perovskite-type SrHfO3 co-doped on the Sr sublattice with 1 La and 1 Na per 8 formula units (most stable of the arrangements considered, mechanically free, symmetry Pm, pseudocubic a, b, c from shortest to longest) was studied in PBEsol on r2SCAN+rVV10 geometries (remark: not checked against measurements), where its average a-axis dynamical effective charge of oxygen equals -2.73 e, its average Z*bb(O) equals -2.73 e and its average c-axis Born charge of oxygen equals -2.75 e.
Bismuth incorporated on the titanium sublattice (BiTi) in titanium monocarbide (No. 225) was studied in optB86b-vdW on r2SCAN geometries (remark: not checked against measurements), where its defect formation energy of dissolved Bi, chemical potentials fixed by bulk Bi and bulk Ti equals 9.60 eV.